Compound; Case; Theory; Remark; Shift in N 1s core ionisation energy relative to nitrogen attached to 3 H in NH3 gas [eV]
amorphous SiO2 with 4.1 F per nm²; "N atom (bonded to 3 H, and to Si of the surface; donating an H bond to F) of intact adsorbed NH3, coverage 0.69 per nm²"; PBEsol ΔSCF on r2SCAN+rVV10 geometries; "not checked against measurements; one small patch, and a learned potential made the glass; the surface is metastable, as it has a lower form"; 1.79